compound & system & method & remark & result \\
\hline
gaseous HfF3(OH) & name: trifluoro(hydroxo)hafnium & binary-encounter-Bethe (BEB) theory on Hartree-Fock orbitals with an ωB97M-V threshold & not checked against measurements; Hartree-Fock's electronic state may differ from DFT's & peak total electron-impact ionization cross section 7.84 Å²; electron energy at the peak of the ionization cross section 114 eV \\
gaseous AlCl3(NHMe2) & name: trichloro(dimethylamine)aluminium & binary-encounter-Bethe (BEB) theory on Hartree-Fock orbitals with an ωB97M-V threshold & not checked against measurements & peak total electron-impact ionization cross section 19.0 Å²; electron energy at the peak of the ionization cross section 72 eV \\
gaseous C2H3 & name: vinyl radical & binary-encounter-Bethe (BEB) theory on Hartree-Fock orbitals with an ωB97M-V threshold & - & peak total electron-impact ionization cross section 5.14 Å² \\
gaseous Ag(Me-amd) & name: (N,N'-dimethylacetamidinato)silver & binary-encounter-Bethe (BEB) theory on Hartree-Fock orbitals with an ωB97M-V threshold & not checked against measurements; Hartree-Fock's electronic state may differ from DFT's & peak total electron-impact ionization cross section 20.4 Å²; electron energy at the peak of the ionization cross section 78 eV \\